First-principles data

[r2SCAN] PuCm2O6 (P-3m1): Pu–O nearest-neighbor distance = 2.11 Å, minimum Cm–O interatomic distance = 2.35 Å
[r2SCAN+rVV10] Sn3AsTeSe (P21/m, no. 11): Sn–Se nearest-neighbor distance = 2.80 Å, Sn–As nearest-neighbor distance = 2.87 Å, Sn–Te nearest-neighbor distance = 3.12 Å
[r2SCAN] PbP6N12H4 (Fmm2, no. 42): N–H nearest-neighbor distance = 1.02 Å, P–N nearest-neighbor distance = 1.59 Å, Pb–N nearest-neighbor distance = 2.67 Å
[r2SCAN] TiMn2Ga4 (I4/mmm, no. 139): nearest-neighbour spacing d(Ga–Ga) = 2.54 Å, nearest-neighbour spacing d(Mn–Mn) = 2.57 Å, Ti–Ga nearest-neighbor distance = 2.68 Å